At the r2SCAN level, a neutral S vacancy (site 3 of 5) in Cd6HgS5Se2 (R3m) (42-atom cell) shows a mean outward displacement of first-shell atoms from the defect site of -0.272 Å and a maximum change in position of a host atom of 0.644 Å. At the HSE06 level, the $\mathrm{V_{O}}^{0}$ defect (site 3 of 4) in lead selenate (PbSeO$_4$) (P2$_1$/c) (supercell size: 24 atoms) shows a mean outward displacement of first-shell atoms from the defect site of -0.203 Å and a maximum change in position of a host atom of 0.515 Å. According to r2SCAN, the $\mathrm{V_{Au}}^{0}$ defect in PtAuBi$_2$ (R$\bar{3}$m) (supercell size: 28 atoms) has a mean outward displacement of first-shell atoms from the defect site of 0.073 Å and a maximum change in position of a host atom of 0.075 Å. According to r2SCAN, a neutral Ta-on-V antisite in TaVW4 (P4/mmm) (24-atom cell) has a mean outward displacement of first-shell atoms from the defect site of 0.032 Å and a maximum change in position of a host atom of 0.033 Å. According to r2SCAN, a neutral N vacancy (site 2 of 3) in In2GaN3 (Cc) (36-atom cell) has a mean outward displacement of first-shell atoms from the defect site of -0.046 Å and a maximum change in position of a host atom of 0.181 Å. According to r2SCAN, the $\mathrm{Ni_{Ru}}^{0}$ defect in LaNiRuGe$_2$ (I$\bar{4}$m2) (supercell size: 25 atoms) has a mean outward displacement of first-shell atoms from the defect site of -0.079 Å and a maximum change in position of a host atom of 0.083 Å. According to r2SCAN, the $\mathrm{V_{Ba}}^{0}$ defect in Ba$_2$CdH$_6$ (I4/mmm) (supercell size: 45 atoms) has a mean outward displacement of first-shell atoms from the defect site of 0.260 Å and a maximum change in position of a host atom of 0.261 Å. At the HSE06 level, the $\mathrm{V_{Ti}}^{0}$ defect (site 2 of 3) in ordered Hf$_{0.25}$Ti$_{0.75}$O$_2$ (Cm) (supercell size: 36 atoms) shows a mean outward displacement of first-shell atoms from the defect site of 0.220 Å and a maximum change in position of a host atom of 0.574 Å. At the r2SCAN level, the $\mathrm{V_{In}}^{0}$ defect (site 3 of 4) in ordered InP$_{0.875}$As$_{0.125}$ (Pmmm) (supercell size: 32 atoms) shows a mean outward displacement of first-shell atoms from the defect site of 0.134 Å and a maximum change in position of a host atom of 0.181 Å. According to r2SCAN, the $\mathrm{S_{Te}}^{0}$ defect (site 2 of 3) in ordered HgS$_{0.2}$Se$_{0.2}$Te$_{0.6}$ (Cm) (supercell size: 30 atoms) has a mean outward displacement of first-shell atoms from the defect site of -0.206 Å and a maximum change in position of a host atom of 0.327 Å. At the r2SCAN level, the $\mathrm{Vac_{O}}^{0}$ defect (site 2 of 4) in ordered Hf$_{0.5}$Ti$_{0.5}$VO$_4$ (Imm2) (supercell size: 36 atoms) shows a mean outward displacement of first-shell atoms from the defect site of 0.262 Å and a maximum change in position of a host atom of 0.376 Å. At the r2SCAN level, a neutral Mn-on-Ca antisite (site 3 of 5) in Ca5MnP4 (Cm) (30-atom cell) (remark: not the ground state) shows a mean outward displacement of first-shell atoms from the defect site of -0.051 Å and a maximum change in position of a host atom of 0.253 Å. At the r2SCAN level, the $\mathrm{Si_{Mo}}^{0}$ defect in Ti$_4$MoSi$_3$ (Cmmm) (supercell size: 32 atoms) shows a mean outward displacement of first-shell atoms from the defect site of -0.014 Å and a maximum change in position of a host atom of 0.209 Å. At the r2SCAN level, a neutral Al vacancy (site 2 of 3) in Ba2MgGa3Al4 (P-4m2) (30-atom cell) shows a mean outward displacement of first-shell atoms from the defect site of 0.088 Å and a maximum change in position of a host atom of 0.147 Å. At the r2SCAN level, the $\mathrm{Ta_{Al}}^{0}$ defect (site 2 of 4) in TiTaPt$_2$Al$_4$ (Pmm2) (supercell size: 32 atoms) shows a mean outward displacement of first-shell atoms from the defect site of 0.025 Å and a maximum change in position of a host atom of 0.089 Å. According to r2SCAN, a neutral Cr-on-Ta antisite (site 2 of 3) in Ta3Nb2CrC6 (P3m1) (48-atom cell) has a mean outward displacement of first-shell atoms from the defect site of -0.023 Å and a maximum change in position of a host atom of 0.047 Å.